UNiGa5 (P4/mmm), neutral antisite nickel on the gallium sublattice (Ni_{Ga}) (12-fold site), 28-atom simulation cell by DFT (PBEsol) (remark: not the ground state) -> mean outward shift of the defect site's first shell of neighbours -0.056 Å, largest shift of a host atom 0.088 Å
MgSc2N (P63/mmc) by PET-OMat-S (machine-learned potential) -> volume 18 Å³/atom
ordered Sc0.25Ga0.5Al0.25N (Cmmm), neutral vacancy on the aluminum sublattice (V_{Al}), 32-atom cell, μi = μi(pure element) by DFT (PBEsol) -> defect formation energy 8.3 eV
LaCu3S3 (R-3) by r²SCAN0 -> theoretical widest gap near the Fermi level 3.045 eV, theoretical gap between filled and empty levels 3.045 eV